DFT results

r2SCAN meta-GGA predicts that CaSr$_{3}$Cl$_{4}$F$_{4}$ (P4mm) has an in-plane (ab) electron effective mass of 0.48 m0 and a m$_{e}$* along c of 1.0 m0. r2SCAN+U+rVV10 gives NiTlBr$_{3}$ (Pnma) a band center ε_4p − E$_{VBM}$ of occupied Br states of -2.42 eV. r2SCAN meta-GGA gives Pd$_{5}$CaSi (P4/mmm) a g(E$_{F}$) of 0.23 per eV per atom. r2SCAN shifted to the HSE06 gap predicts that ZrSb4O12 (I4/mmm) has a long-wavelength limit of the optical refractive index n$_{∞}$ of 1.98, an ε$_{inf}$ of 3.92, an optical constant n at 589 nm of 2.04, a Δn (long-wavelength limit) of 0.041, a birefringence at 589 nm of 0.038 and an Abbe no. of 22. r2SCAN+SOC predicts that Ga$_{2}$MgH$_{2}$F$_{6}$ (P-3m1) has a magnitude of the valence-band spin splitting of 0.00 meV, a k-linear spin-splitting coefficient of the valence band of 0.00 eV Å, a spin splitting of the conduction band of 0.00 meV and a conduction-band spin-splitting constant α of 0.00 eV Å. r2SCAN meta-GGA gives Na$_{2}$SeO$_{3}$ (sodium selenite) (P2$_{1}$/c) a pressure coefficient of the band gap dE_g/dP of -12.2 meV/GPa, a theoretical bandgap volume deformation potential α$_{V}$ of 0.44 eV, a theoretical change in the smallest direct energy gap per unit volumetric strain of 0.34 eV and a bulk modulus of 36.3 GPa. r2SCAN meta-GGA predicts that Zr$_{4}$N$_{5}$ (I4/m) has a bulk elastic modulus of 211 GPa. r2SCAN meta-GGA gives NbZnF$_{6}$ (P312) an average volume of zinc atoms by Bader partitioning of 8.6 Å3, an average volume of niobium atoms by Bader partitioning of 10.4 Å3 and an average volume of fluorine atoms by Bader partitioning of 14.1 Å3. r2SCAN meta-GGA predicts that Zr$_{2}$O$_{9}$As$_{2}$ (Cmce) has a NN As–O separation of 1.65 Å and a NN Zr–O separation of 1.95 Å. r2SCAN meta-GGA gives SrMgSi2P4 (I-4) an energy separation between the two highest valence bands of 0.34 eV. r2SCAN meta-GGA gives Nb2MnCo9 (P4/mmm) an E$_{f}$ of 0.03 eV/atom. r2SCAN+rVV10 gives C14H18Cl2N2O2Ti (Cc) an electron DOS mass m$_{de}$ of 11 m0, an effective density of states in the conduction band at 300 K of 8.9e+20 per cm³, an energy offset of the second conduction band from the first of 0.00 eV, a hole mass of 10 m0, a m$_{h}$* (DOS) of 7.3 m0 and an effective density of states in the valence band at 300 K of 4.9e+20 per cm³. r2SCAN+U predicts that KCu2Mg2V3O12 (C2/c) has a magnitude of C$_{Q}$(Mg) of 5.76 MHz and a highest zero-field quadrupole resonance frequency of the Mg nuclei of 1.71 MHz. r2SCAN meta-GGA gives Ga$_{2}$InBa (Pnma) a lightness in the CIE L*a*b* color space of 80, a CIELAB a* of 0.00, a CIELAB b* (+ yellow, − blue) of 2 and a CIELAB chroma of 2. r2SCAN meta-GGA predicts that Y6Zn5Sn (Cmmm) has an Y 4d partial density of states at the Fermi level per eV per Y atom of 1.31, a Zn 3d partial density of states at the Fermi level per eV per Zn atom of 0.022, a Sn 5s partial density of states at the Fermi level per eV per Sn atom of 0.022 and a Sn 5p partial density of states at the Fermi level per eV per Sn atom of 0.17. r2SCAN meta-GGA gives Au$_{4}$Sr$_{3}$P$_{2}$ (C2/m) a g(E$_{F}$) of 0.17 per eV per atom.